[r2SCAN+rVV10] Cu1 Ra1 S3 (P21, monoclinic): electronic density of states at the Fermi level N(E_F) = 0.58 per eV per atom